First-principles data

W2VGe2Si4 in #12 by DFT-PBEsol => density of states within about 0.2 eV of the Fermi level 0.321 states/eV per atom
AsSb in R3m by PBE+D3+SOC (remark: doubtful) => density of states within about 0.2 eV of the Fermi level 0.045 states/eV per atom
TiNb3CN3 in P4/mmm by DFT-r2SCAN (remark: doubtful: the k-mesh, or the interpolation on it, may be too coarse) => density of states within about 0.2 eV of the Fermi level 0.487 states/eV per atom
Li2AuAs in #225 by PBE+D4 => density of states within about 0.2 eV of the Fermi level 0.295 states/eV per atom, mean Fermi velocity 9.235 10⁵ m/s
Ti3VSi2Ge2 in #47, +0.8% isotropic strain within the (001) plane by DFT-PBE (remark: doubtful: the average over energy may be far from the value at the Fermi level itself, and can even change the other way) => density of states within about 0.2 eV of the Fermi level 0.679 states/eV per atom
SrTaNb2C6 in #8, -3.6% isotropic strain within the (010) plane by DFT-PBE => density of states within about 0.2 eV of the Fermi level 0.419 states/eV per atom, energy relative to the unstrained cell 24.05 meV/atom, mean in-plane stress, positive in tension -8.534 GPa
Au6GaSb in #25 by DFT-r2SCAN => density of states within about 0.2 eV of the Fermi level 0.293 states/eV per atom
IrPt7 in #65, -1.5% isotropic strain within the (001) plane by RPBE => density of states within about 0.2 eV of the Fermi level 1.614 states/eV per atom
Zr2Ag in #139, at 4.5 gigapascals by WC => density of states within about 0.2 eV of the Fermi level 0.687 states/eV per atom, mean Fermi velocity 4.094 10⁵ m/s
RuWO5 in #38 by AM05 => density of states within about 0.2 eV of the Fermi level 0.246 states/eV per atom
TaCrN2 in #123 by optB86b-vdW => density of states within about 0.2 eV of the Fermi level 0.444 states/eV per atom, mean Fermi velocity 6.218 10⁵ m/s, spin polarisation near the Fermi level 3.95 %, largest spin moment on one atom 2.401 μB
CrVBi2 in #164, -0.8% isotropic strain within the (0001) plane by DFT-PBE => density of states within about 0.2 eV of the Fermi level 0.820 states/eV per atom, spin polarisation near the Fermi level 53.14 %, largest spin moment on one atom 3.003 μB
MoPt2 in Immm, +1.5% shear strain between [001] and [010] by DFT-PBE => density of states within about 0.2 eV of the Fermi level 0.595 states/eV per atom, mean Fermi velocity 5.423 10⁵ m/s
TaMoS2Se2 in P-6m2, +3% biaxial strain in the (0001) plane by PBE+D3(BJ) (remark: doubtful: the average over energy may be far from the value at the Fermi level itself, and can even change the other way) => density of states within about 0.2 eV of the Fermi level 0.437 states/eV per atom
CoCu2 in #139, +2% (110) biaxial strain, out-of-plane dimension fixed by DFT-r2SCAN => density of states within about 0.2 eV of the Fermi level 0.629 states/eV per atom, mean Fermi velocity 4.581 10⁵ m/s, spin polarisation near the Fermi level -56.26 %, largest spin moment on one atom 1.891 μB
SnReTe4 in #156 by DFT (LDA) => density of states within about 0.2 eV of the Fermi level 0.858 states/eV per atom